## elementary step (CH₃)₃CNH₂* → CH₃C(CH₂)(CH₃)NH₂* + H* on Br-covered Mo(110) with 5.3 preadsorbed Br atoms per nm², surface cell area 1.12 nm²
rev-vdW-DF2 results
remark: this method missed its lab check on clean surfaces' barriers; the layer rearranges into a higher form than its reference, and a lower one may exist
activation energy from the adsorbed reactant: 0.82 eV
ETS(covered) − ETS(clean), both relative to the gas phase: 0.58 eV

## reaction Rh(CH2CHCHCH2)(Cp)* → Rh(CH2CHCHCH)(Cp)* + H* on Rh(111)
rev-vdW-DF2 results
remark: this method missed its lab check; an adsorbate's ring lies on the surface, and has nearly left its metal; DFT didn't follow the whole path
activation energy from the adsorbed reactant: 0.63 eV

## surface reaction Si₂H₆(ads) → 2 SiH₃(ads) on Si-terminated tetragonal MoSi₂(112) with 6.5 Br per nm² coadsorbed, surface cell area 1.24 nm²
optB88-vdW//rev-vdW-DF2 results
remark: the same calculation in rev-vdW-DF2 missed its lab check on clean surfaces' barriers; the surface itself rearranges; the layer has a lower arrangement that the search missed; DFT didn't follow the whole path
activation energy from the adsorbed reactant: 1.84 eV

## reaction Al(Me-amd)I* → Al(Me-amd)* + I* on Al-terminated Ni2Al3(10-11), Me-amd: N,N'-dimethylacetamidinate
rev-vdW-DF2 results
remark: this method missed its lab check
activation energy from the adsorbed reactant: 0.42 eV

## reaction Ru(C6H6)(chd)* → Ru(chd)* + C6H6* on Ru(0001) precovered with 7.5 CO per nm², 1.59 nm² cell, chd: 1,3-cyclohexadiene
rev-vdW-DF2 results
remark: this method missed its lab check on clean surfaces' barriers; the path may rise further; only an estimate, as no saddle converged
activation energy from the adsorbed reactant: 0.92 eV

## surface step Al(CH3)2(C5H5)* → Al(CH3)(C5H5)* + CH₃* on NiAl(110), Al/Ni-terminated
rev-vdW-DF2 results
remark: this method missed its lab check; an adsorbate's ring lies on the surface, and has nearly left its metal
activation energy from the adsorbed reactant: 0.38 eV

## surface reaction CH₃N(CH₂)CH₂_ads → CH₃N(CH)CH₂_ads + H_ads on single-crystal Pt(111)
RPBE//rev-vdW-DF2 results
activation energy from the adsorbed reactant: 0.64 eV

## reaction Al(CH3)(Cp)* → Al(Cp)* + CH3* on Al/Cu-terminated θ-CuAl2(101)
optB88-vdW//rev-vdW-DF2 results
remark: the same calculation in rev-vdW-DF2 missed its lab check
activation energy from the adsorbed reactant: 0.60 eV

## elementary step Al(N(CH₃)₂)F* → N(CH₃)₂* + AlF* over RuAl(110) (Al/Ru-terminated)
rev-vdW-DF2 results
remark: this method missed its lab check
activation energy from the adsorbed reactant: 0.45 eV

## reaction Si2H6* → 2 SiH3* on Si-terminated PtSi(011) (axes b < a < c) precovered with 3.8 CH2CHCH2 per nm², surface cell area 1.58 nm²
r2SCAN+rVV10//rev-vdW-DF2 results
remark: the same calculation in rev-vdW-DF2 missed its lab check on clean surfaces' barriers; the barrier may be too high, as the path starts above the reactants' lowest state
activation energy from the adsorbed reactant: 1.27 eV
Ea,rev (from separately adsorbed products): 2.04 eV
apparent activation energy relative to the gas-phase reactant: 0.89 eV
ETS(covered) − ETS(clean), both relative to the gas phase: 0.78 eV

## SiF₄(ads) → SiF₃(ads) + F(ads) on Si-terminated Mo₃Si(110) at an F precoverage of 14.8 nm⁻², surface cell area 1.35 nm²
optB88-vdW//rev-vdW-DF2 results
remark: the same calculation in rev-vdW-DF2 missed its lab check on clean surfaces' barriers; the surface itself rearranges; the layer rearranges into a lower form than its reference; the layer has a lower arrangement that the search missed; the barrier may be too high, as the path starts above the reactants' lowest state; counts from the reactant's rearranged layer; the top may be too high, as its layer is in a higher form than the reactant's; may include a further rebuilding of the surface
activation energy from the adsorbed reactant: 2.54 eV

## the reaction cyclo[CCCH2CH2CH(O)CCH2CH]* → cyclo[CCCH2CH2CH(O)CCHCH]* + H* on Ir(100)
rev-vdW-DF2 results
remark: this method missed its lab check
activation energy from the adsorbed reactant: 0.62 eV